First-principles data

1. α-Al2O3, (Y_Al–Zr_Al) defect complex, charge 0, spin 1/2, about C3 symmetry, nucleus: Zr with 6 O at 2.05 to 2.16 Å, part of the defect and with the most spin: DD-PBE0 on HSE06 geometries (remark: hardly checked against measurements for such a metal; the orbital term is left out, and may be large; the isotropic part lacks core polarization) axial ⁹¹Zr hyperfine coupling b (A∥ = a + 2b) -16.3 MHz
2. ZnS cluster model Zn(OH)(H2O)2-SH in the intermediate state of its Zn–S bond-breaking reaction with HF in water, 3 further explicit waters, etchant at 1 mol/L, a path on which the metal first binds the new group; at this point: with the bond whole and a new group other than water on the metal: B3LYP-D4/C-PCM Zn-S distance (bond to the leaving group) 2.261 Å, Zn-F distance (new bond) 1.962 Å, angle between the new bond and the bond to the leaving group 116 degrees
3. InP [F-43m], In vacancy at the In core of the perfect 60° dislocation, Burgers vector 1/2⟨110⟩, line along ⟨110⟩, glide plane (111), core structure: glide set, with a 5/7 ring and a single period, one defect per 16.7 Å of line: r²SCAN (remark: not checked against measurements; includes the potential of a charged line, which depends on the cell; a neighbour fills the vacancy at the core or in the bulk) transition level above the bulk valence band (+1/-1, at the core) 0.33 eV
4. amorphous InGaZnO4 surface carrying 6.9 × 10¹⁴ OH/cm², band of the O-H stretch of weakly hydrogen-bonded OH bonded to two Zn (one mode per cell) at the reacting site before the step O-SiH3* + H2O → O-SiH2(OH)* + H2 (earlier: SiH3(NiPr2) binds at O-H and loses NiPr2 as HNiPr2), 1.2 nm² cell: rev-vdW-DF2 (remark: such values missed their lab check in r2SCAN+rVV10; one small patch, and a learned potential made the glass) harmonic wavenumber 3495 cm-1
5. rhombohedral GeTe [R3m, #160], polar rhombohedral structure, in biaxial tension in (0001), equal strains in the plane, free along its normal: r²SCAN (remark: past the first instability in r2SCAN) stiffness of the softest long-wavelength acoustic wave (at 4% biaxial strain) -11.8 GPa, stiffness of the softest long-wavelength acoustic wave (at 8% biaxial strain) 0.3 GPa, stiffness of the softest long-wavelength acoustic wave (at 14% biaxial strain) 2.7 GPa
6. a-InGaZnO (In:Ga:Zn = 4:1:1), Zn atom (bonded to 4 O; 2.33 Å from the defect) at interstitial H (charge +1; as a hydroxyl; nearest metals Zn at 2.3 Å, Ga at 2.5 Å, In at 2.6 Å, In at 3.4 Å and In at 3.4 Å): r²SCAN (remark: not checked against measurements; a learned potential made the glass; includes a lasting rearrangement of the glass; without the cell's charged background, about 0.2 eV higher per unit of positive charge; with the core hole its sign may differ) initial-state Zn 1s binding-energy shift (relative to its element's mean in the defect-free film) -0.04 eV, initial-state Zn 1s binding-energy shift (relative to the same atom without the defect) -0.17 eV
7. monoclinic HfO2(001) surface after amination, with 3.8 bridging NH2 per nm² and 3.8 bridging OH per nm², band of the bend of NH bonded to two Hf and Si (mixed with the Si-N stretch of NH bonded to two Hf and Si; rock of CH3 bonded to Si; the lower in wavenumber of 2 such; 2 modes per cell) at the reacting site after the step N-H* + SiMe3(NMe2) → N-SiMe3* + HNMe2, 1.1 nm² cell: rev-vdW-DF2 (remark: such values missed their lab check in r2SCAN+rVV10; the product may have lower forms) harmonic wavenumber (intensity-weighted mean) 788 cm-1
8. O on N's site near the interface of Al2O3 on GaN(0001), 3.5 Å into the GaN from interface 2, the N face, (000-1), of GaN against Al2O3, at a site bonded to 4 Ga: TASK (remark: one site in one model; shallow levels aren't counted) stable charge across the gap of GaN 1 e
9. Cl on O's site in amorphous Ga-Zn oxide (Ga:Zn = 1:5), at an O site originally bonded to Zn at 1.90 Å, Zn at 1.95 Å, Zn at 1.99 Å, Zn at 2.06 Å: HISS (remark: a learned potential made the glass; not checked against measurements; one site in one model) Fermi level, counted upwards from the conduction band minimum, at which the ion takes two electrons and parts into a neutral O vacancy and a distant ion (charge +1) 0.04 eV
10. electron-impact ion-pair formation from gas-phase TaFCl4 giving TaCl4⁺ and F⁻: CCSD(T)//ωB97X-D3(BJ) (remark: not checked against measurements) thermochemical threshold energy at 0 K 9.15 eV
11. C [Fd-3m], As on C's site next to interstitial C, charge 0, spin 1/2, about Cs symmetry, nucleus: C with 4 C at 1.45 to 1.59 Å, 2.27 Å from the atom with the most spin, mean of 2 alike: r2SCAN on HSE06 geometries (remark: its atoms moved far from the named sites) net spin on the atom (in its Voronoi cell) 0.029 electrons
12. MoF5 adsorbed on Mo(110) already carrying 10.7 NH adsorbates per square nanometre, 1.12 nm² cell: optB88-vdW//rev-vdW-DF2 (remark: the same calculation in rev-vdW-DF2 missed its lab check on clean surfaces; the layer rearranges into a higher form than its reference, and a lower one may exist; an adsorbed state may be short-lived; it may split as it lands) adsorption energy (negative if bound) -2.66 eV, change in adsorption energy from the clean surface (positive if weaker) 1.42 eV
13. Ru monomer at a close-packed step on Au(100): transition-state theory on PBEsol with r2SCAN+rVV10's prefactor (remark: the same calculation in r2SCAN+rVV10 missed its lab check on barriers; the adatom is metastable, as it's lower once it enters or rearranges the surface) rate per path of hopping on the terrace (25 °C) 3.3e-10 s⁻¹, rate per path of hopping on the terrace (100 °C) 9.1e-06 s⁻¹, rate per path of hopping on the terrace (250 °C) 1.0 s⁻¹, rate per path of hopping on the terrace (400 °C) 670 s⁻¹
14. one Ca atom on free-standing graphene with a six-atom hole (one ring) whose 6 rim atoms each carry one F: HSE06+rVV10 on r2SCAN+rVV10 geometries (remark: the same calculation in r2SCAN+rVV10 missed its lab check) energy relative to the free atom (at the transition state for passing through) -1.58 eV, energy relative to an adatom on the pristine sheet (at the transition state for passing through) -0.68 eV
15. hexagonal GaN, (B_Ga–Mn_Ga) defect complex, charge +1, C1 symmetry: r²SCAN mean distance from B to 4 N neighbours (for the defect's B) 1.657 Å, net spin moment 3 μB
16. otherwise hydrogen-covered (0001) surface of InN in its (2 × 2) reconstruction with nitrogen adatoms, reaction SiH3* + H* → SiH4(g) (recombinative desorption) at an adatom and the nearest rest atom (N-SiH3 and In-H), 1.30 nm² cell: rev-vdW-DF2//r2SCAN+rVV10 (remark: not checked against measurements; the reference surface relaxed to a lower form) reaction energy (to the adsorbed products, before desorption) 2.52 eV
17. Ga2O3 in the amorphous phase, Ga atom (bonded to 5 O; 3.83 Å from the defect) at interstitial H (charge -1; as H on metal; nearest metals Ga at 1.6 Å, Ga at 2.8 Å, Ga at 2.9 Å, Ga at 3.0 Å and Ga at 3.2 Å): LAK on r2SCAN geometries (remark: such values missed their lab check; a learned potential made the glass; usually not the lowest form at this charge) quadrupole coupling C_Q of ⁷¹Ga 21.5 MHz
18. initially bare Rh(111), after adsorbing 5.4 O per nm², 0.75 nm² cell: RPBE//r2SCAN+rVV10 (remark: r2SCAN+rVV10 missed its lab check on level shifts; r2SCAN+rVV10's magnetism here may be an artefact) work function 5.61 eV, change in work function from the unmodified surface 0.62 eV
19. InAlP2, P-4m2 phase, with 3.12% of P replaced by Se (6.8 × 10^20 cm^-3), ordered alloy, periodic array of neutral dopants, at the undoped r2SCAN lattice, no spin-orbit coupling: r²SCAN (remark: not checked against measurements) Fermi level above the conduction band edge (undoped host with as many electrons in rigid bands) 0.264 eV, density of states at the Fermi level (undoped host with as many electrons in rigid bands) 4.8e+21 per eV per cm³
20. the aqueous cleavage of the Si-C bond of Si(OH)3-C6H5 (a cluster model of a low-k film, as made or after a plasma) by F⁻, 3 further explicit waters, etchant at 1 mol/L, associative path: PBE0-D3(BJ)/SMD//B3LYP-D4 (remark: this method missed its lab check; the change with temperature is unreliable) log10 of the Eyring rate per bond in s⁻¹ (80 °C, 1 mol/L of etchant) -8.6
21. short-circuited capacitor of tetragonal P4mm BaTiO3 (001) between a SrO-terminated SrRuO3(001) bottom electrode and a Pd(001) top electrode, 17 cation planes thick, ending in TiO2, cubic perovskite SrRuO3 and fcc Pd strained to fit the film, abrupt single-domain model, polarized away from the top interface: r2SCAN+rVV10 (remark: not checked against measurements; sensitive to spin; a band edge is near the Fermi level in r2SCAN+rVV10, so carriers may spill into the film) electric displacement field in the film's middle 30.7 μC/cm²
22. a-InGaZnO (In:Ga:Zn = 1:3:6), O atom (bonded to 4 Zn; 3.99 Å from the defect) at interstitial H (charge +1; as a hydroxyl; nearest metals Zn at 2.4 Å, Zn at 2.4 Å, Zn at 2.6 Å, Ga at 2.8 Å and Zn at 2.8 Å): LAK on r2SCAN geometries (remark: such values missed their lab check; a learned potential made the glass; includes a lasting rearrangement of the glass) quadrupole coupling C_Q of ¹⁷O -2.28 MHz
23. single Al atom adsorbed on the Se side of free-standing 2H Janus WSSe monolayer: HSE06 most stable charge with Fermi level in mid gap 1 e, highest stable charge 1 e, lowest stable charge 0.00 e
24. α-quartz SiO2, (Ga_Si–Li_i) defect complex, charge +1, spin 1/2, about C1 symmetry, nucleus: Si with 4 O at 1.60 to 1.64 Å, 3.8 Å from the atom with the most spin: HSE06 (remark: HSE06, which gave the structure, may spread the hole too far) net spin on the atom (in its Voronoi cell) 0.000 electrons, net p spin on the atom (in its PAW sphere) -0.001 electrons, net d spin on the atom (in its PAW sphere) 0.001 electrons
25. the aqueous equilibrium [Pt(NO3)(H2O)3]⁺ + NO3⁻ ⇌ [Pt(NO3)2(H2O)2] + H2O, ligand, in any protonation state: nitrate: LC-ωPBE-D3(BJ)/SMD//B3LYP-D4 with no outer waters (remark: the same calculation in ωB97M-V/SMD missed its lab check; the method's mean absolute error on like measurements is 10.4 log units) log10 of the binding constant at 25 °C 2.3
26. the reaction Si3H8* → SiH3SiHSiH3* + H* on Si-terminated PtSi(011) (axes b < a < c) precovered with 5.1 F per nm², 1.58 nm² cell: harmonic transition-state theory on rev-vdW-DF2 (remark: this method missed its lab check on clean surfaces' barriers) log10 of the backward rate constant in s⁻¹ (300 °C, per site at unit coverages) 10.4
27. amorphous In-Ga oxide (In:Ga = 1:1), Ga atom (with a share of the trapped electrons; neighbours O at 1.91, 1.92, 2.04 and 2.08 Å; nearest metal Ga at 3.00 Å; 1.52 Å from the defect) at an O vacancy (charge 0; the missing O was bonded to 3 In and 1 Ga; nearest metals Ga at 1.5 Å, In at 2.0 Å, In at 2.4 Å, In at 2.5 Å and Ga at 3.5 Å): r²SCAN (remark: a learned potential made the glass) gain of s electrons in the atom's sphere (relative to the same atom without the defect) 0.08
28. zircon-type HfSiO4, Pt_Si: HSE06 (remark: a further charge may be stable) highest stable charge 2 e, lowest stable charge -4 e
29. Si2H6(ads) → SiH3SiH2(ads) + H(ads) on WSi2(112) (tetragonal, Si termination, Cl precoverage 8.0 nm⁻²), 1.24 nm² cell: rev-vdW-DF2 (remark: this method missed its lab check on clean surfaces' barriers; the layer has a lower arrangement that the search missed; the saddle has no imaginary mode on a rigid slab; the surface itself rearranges; may include a further rebuilding of the surface; any barrier to entering the layer is left out) energy of the transition state relative to the gas-phase reactant 0.23 eV
30. a-InGaO (In:Ga = 1:5), Ga atom (bonded to 4 O at 1.79 to 1.93 Å), defect-free, quenched sample 5: r²SCAN (remark: such values missed their lab check; a learned potential made the glass) quadrupole coupling C_Q of ⁷¹Ga -27.1 MHz, field-gradient asymmetry η 0.56
31. gaseous TeOCl2, name: dichlorooxotellurium: G0W0@ωB97X-D3(BJ)//ωB97X-D3(BJ) binding energy of occupied level 1 (counted from the highest, with levels of like energy grouped) 10.8 eV
32. Cr at the Ru(0001)/Ta-terminated WC-type TaN(0001) coincidence interface, substituting on the most open Ru site, one solute atom per 1.01 nm², matched at 16:13 surface cells, rotated by 13.9°, TaN strained by 2.2% and 2.2%: r²SCAN (remark: not checked against measurements; an idealized interface, with no sites tried inside the TaN) segregation energy from a substitutional site in bulk Ru (negative if bound) 0.10 eV